First-principles data

## F<sub>2</sub>(ads) on bare cubic-phase TaN(100), distorted, coverage 0.65 per nm², reacted: split into 2 × F (on Ta), 1 F-F bond opened
rev-vdW-DF2 results
remark: the thin slab distorts; the surface is metastable, as it has a lower form
shortest bond from adsorbate F to surface Ta: 1.91 Å